compound	case	functional	overall barrier (without zero-point energy) [eV]
N out-diffusion at the Ta(110) surface	1.6 N atoms/nm², from the most stable subsurface site within 2.15 Å of the surface to the most stable surface site	BEEF-vdW on rescaled rev-vdW-DF2 geometries	0.72